According to optB86b-vdW, hexagonal BiZrH (P-6m2, No. 187) has a formation energy of -0.48 eV/atom.
According to r2SCAN, orthorhombic Rh5Ni3 (Cmmm, No. 65) has a net magnetic moment of 0.73 μB/atom.
According to strained cells' stresses (r2SCAN), cubic PtGeTe (P213, No. 198) has a longitudinal modulus, as AMSET was given it of 220 GPa.
At the HSE06 level, monoclinic BiLaCaSrO6 (Pc, No. 7) shows a calculated band gap of 4.00 eV.
At the the bands' velocities (r2SCAN, with PBEsol's spin-orbit correction) level, cubic RuW3Ta4 (Im-3m, No. 229) (spin-orbit: if heavy) shows a plasma energy in r2SCAN, with any correction for spin-orbit coupling of 5.18 eV.
According to r2SCAN, orthorhombic PdFe5(031) surface (Cmmm, No. 65) has a surface energy of 2.23 J/m2.
According to r2SCAN, orthorhombic AlPd2La2 (Immm, No. 71) has a formation energy of -0.82 eV/atom.
According to HSE06, trigonal NiBi2O6 (P-31m, No. 162) has a highest vibration at Γ, without the longitudinal shift, in HSE06 of 591 cm⁻¹.
According to Boltzmann equation in r2SCAN, with Cu's mass set to 300, orthorhombic SnCu2BaSe4 (Ama2, No. 40) (temperature: 300, mass of: Cu, mass: 300.0) has a mean lattice thermal conductivity at 300 K by the Boltzmann equation in r2SCAN, with one element's mass changed of 0.63 W/(m K), a lattice thermal conductivity in its best direction at 300 K by the Boltzmann equation in r2SCAN, with one element's mass changed of 0.72 W/(m K), a lattice thermal conductivity in its worst direction at 300 K by the Boltzmann equation in r2SCAN, with one element's mass changed of 0.53 W/(m K), a ratio of the best direction's lattice thermal conductivity to the worst's at 300 K by the Boltzmann equation in r2SCAN, with one element's mass changed of 1.35, a mean lattice thermal conductivity with one isotope of each element at 300 K by the Boltzmann equation in r2SCAN, with one element's mass changed of 0.64 W/(m K) and a mean width of the phonons, as a share of their frequency, at 300 K by the Boltzmann equation in r2SCAN, with one element's mass changed of 4.45 %.
According to r2SCAN, scheelite-type TcNaO4 has a Debye mean of the sound speeds of 2.33 km/s, a highest sound speed in any direction of 3.89 km/s, a lowest sound speed in any direction of 1.94 km/s, an acoustic impedance of a polycrystal of 14.3 MRayl and a least lattice thermal conductivity at 300 K by Cahill's model of 0.73 W/(m K).
At the r2SCAN, intrinsic part, bands filled at 300 K level, Ba3OsO7 (P4/mbm) shows a spin Hall conductivity in r2SCAN with the spin along its own flow of 1 ħ/e S/cm and a spin Hall conductivity in r2SCAN of 5 ħ/e S/cm.
At the r2SCAN level, tetragonal CaP2(110) surface (I4122, No. 98) shows a surface energy of 0.42 J/m2.
At the r2SCAN+rVV10 level, monoclinic NbBr4(11-2) surface (C2/m, No. 12) (remark: may be polar) shows a surface energy of 0.32 J/m2.
At the r2SCAN+rVV10 level, orthorhombic BiSnLa(130) surface (Cmcm, No. 63) shows a surface energy of 0.88 J/m2.
At the LDA level, Ti3PbC (Pm-3m) shows a formation energy of -0.52 eV/atom.
At the r2SCAN level, hexagonal AlNiMn (P63/mmc, No. 194) shows a formation energy of -0.43 eV/atom.
At the r2SCAN+D4 level, orthorhombic AuGeTe (Pmn21, No. 31) shows a formation energy of -0.02 eV/atom.
At the r2SCAN+DMFT at 600 K with J = 0.93 eV and no U on the anions, paramagnetic, at long wavelengths level, monoclinic RuNiLaSrO6 (Pc, No. 7) (j: 0.93, double counting: following, bands: r2scan, kelvin: 600, wavelength: 633) shows a long-wave refractive index by DMFT of 2.501.
According to HSE06, rhombohedral Al4ZnAs4Se (R3m, No. 160) has a lattice thermal conductivity in its best direction at 300 K by the Boltzmann equation in HSE06 of 27.55 W/(m K).
According to r2SCAN, the (116) surface of ErMn2Si2 (I4/mmm) has a surface energy of 1.78 J/m2.
According to r2SCAN+rVV10, cubic BiPdMg (F-43m, No. 216) has a density of 8.47 g/cm³, an energy above competing phases of -24 meV/atom, a cohesive energy of 3.42 eV/atom and a states at Fermi level of 0.37 per eV per atom.
According to strained cells' stresses (r2SCAN+rVV10), orthorhombic Cd3Te2S (Cmc21, No. 36) (temperature: 900, bands: hse06, carriers: electrons, doping: 19) has a longitudinal modulus, as AMSET was given it of 67 GPa.
According to r2SCAN, MgSn(BO3)2 (R-3) (remark: without LO-TO splitting) has a highest zone-center phonon frequency of 1247 cm-1.
At the r2SCAN level, tetragonal AuRu2Zr (P4/mmm, No. 123) shows a net magnetic moment of 0.00 μB/atom.